{"compound": "orthorhombic titanium monosilicide", "space_group": "Pnma, #62", "system": "silver diffusing by the vacancy mechanism, on the Ti site, paired with a V_Ti, axes b < c < a", "method": "RPBE on r2SCAN geometries", "remark": "not checked against measurements", "vacancy–solute binding energy, positive for attraction [eV]": 0.34}
{"compound": "hexagonal niobium nitride", "space_group": "P-6m2, #187", "system": "iridium diffusing by the vacancy mechanism, replacing nitrogen, with a nitrogen-site vacancy as its partner", "method": "RPBE on r2SCAN geometries", "remark": "not checked against measurements", "vacancy–solute binding energy, positive for attraction [eV]": 1.08}
{"compound": "tetragonal Al3 Ru2", "space_group": "I4/mmm, #139", "system": "bismuth diffusing by the vacancy mechanism, replacing aluminum, with an aluminum-site vacancy as its partner", "method": "r2SCAN meta-GGA", "remark": "not checked against measurements", "vacancy–solute binding energy, positive for attraction [eV]": 0.91}
{"compound": "trigonal diniobium nitride", "space_group": "P-31m, #162", "system": "manganese diffusing by the vacancy mechanism, replacing niobium, with a niobium-site vacancy as its partner", "method": "r2SCAN meta-GGA", "remark": "not checked against measurements", "vacancy–solute binding energy, positive for attraction [eV]": 0.15}